Calculated properties

trigonal Sr$_{2}$AgHgBi$_{2}$ [P3m1], (1,1) superlattice | PET-MAD-S 1.6 (machine-learned potential) | Debye temperature Θ$_{D}$ from the average sound velocity: 151.4 K